According to r²SCAN, C14H10O5 (space group P-1, no. 2) has a r2SCAN gap without the coupling of 3.21 eV.
According to r²SCAN, Rh(SH)S (space group R3m, no. 160) has a r2SCAN gap without the coupling of 1.28 eV.
At the r²SCAN level, C13H16N2O5 (space group P-1, no. 2) shows a r2SCAN gap without the coupling of 2.49 eV.
According to r²SCAN, CsAg2SbCl6 (space group R3, no. 146) has a r2SCAN gap without the coupling of 2.99 eV.
According to r²SCAN, Ca6Ge2O (space group P2_1/c, no. 14) has a r2SCAN gap without the coupling of 0.58 eV.
According to r²SCAN, C6H10N2O2 (space group P-1, no. 2) has a r2SCAN gap without the coupling of 4.81 eV.
At the r²SCAN level, C15H14BrN (space group Cc, no. 9) shows a r2SCAN gap without the coupling of 2.66 eV.
At the r²SCAN level, C14H12N2O6 (space group P2_1/c, no. 14) shows a r2SCAN gap without the coupling of 2.67 eV.
At the r²SCAN level, Cs3As2Br6Cl3 (space group P-3m1, no. 164) shows a r2SCAN gap without the coupling of 2.24 eV.
At the r²SCAN level, Ba3CdTi2O8 (space group P-3m1, no. 164) shows a r2SCAN gap without the coupling of 4.64 eV.
According to r²SCAN, Ba2(HF)3(AsF6)(BF4)2F (space group P6_3/mmc, no. 194) has a r2SCAN gap without the coupling of 6.64 eV.
At the r²SCAN level, PbC2O4·2H2O (space group Pnma, no. 62) shows a r2SCAN gap without the coupling of 3.30 eV.
According to r²SCAN, Cs3KMg2Cl8 (space group P-3m1) has a r2SCAN gap without the coupling of 5.80 eV.
At the r²SCAN level, Ge2SiS4 (space group P2_1/c, no. 14) shows a r2SCAN gap without the coupling of 2.53 eV.
At the r²SCAN level, K4HCl2F (space group P2/m, no. 10) shows a r2SCAN gap without the coupling of 4.68 eV.
According to r²SCAN, Zn2PtBr8 (space group C2/m) has a r2SCAN gap without the coupling of 1.61 eV.
At the r²SCAN level, CoPTe (space group Pca2_1, no. 29) shows a r2SCAN gap without the coupling of 0.52 eV.
According to r²SCAN, C20H12B2Br2 (space group P2_1/c, no. 14) has a r2SCAN gap without the coupling of 2.09 eV.
At the r²SCAN level, LaYO3 (space group Imma, no. 74) shows a r2SCAN gap without the coupling of 4.34 eV.
According to r²SCAN, K8OI3Br3 (space group R-3m, no. 166) has a r2SCAN gap without the coupling of 2.52 eV.
According to r²SCAN, Au2SCl2 (space group P-1, no. 2) has a r2SCAN gap without the coupling of 0.25 eV.
According to r²SCAN, SrZnAsBr (space group R-3m, no. 166) has a r2SCAN gap without the coupling of 0.90 eV.
At the r²SCAN level, BaGeO3 (space group P-1, no. 2) shows a r2SCAN gap without the coupling of 4.15 eV.
At the r²SCAN level, C5H7NO (space group P2_1/c, no. 14) shows a r2SCAN gap without the coupling of 3.59 eV.
According to r²SCAN, C6H2CdN2O4 (space group P2_1/c, no. 14) has a r2SCAN gap without the coupling of 3.07 eV.
At the r²SCAN level, La2AgCuO2S2 (space group P-4m2, no. 115) shows a r2SCAN gap without the coupling of 1.86 eV.
According to r²SCAN, Ba2LaAuO6 (space group Fm-3m, no. 225) has a r2SCAN gap without the coupling of 2.33 eV.
According to r²SCAN, KSnPS4 (space group P2_1/c, no. 14) has a r2SCAN gap without the coupling of 2.12 eV.
According to r²SCAN, ordered Hf0.5Zr0.5PtSn (space group Pm, no. 6) has a r2SCAN gap without the coupling of 1.08 eV.
According to r²SCAN, Rb2NaAl2(PO4)3 (space group P2_1/c, no. 14) has a r2SCAN gap without the coupling of 5.55 eV.
According to r²SCAN, Ca4CdF10 (space group R-3m, no. 166) has a r2SCAN gap without the coupling of 5.52 eV.
At the r²SCAN level, NaCdP (space group Pnma, no. 62) shows a r2SCAN gap without the coupling of 0.65 eV.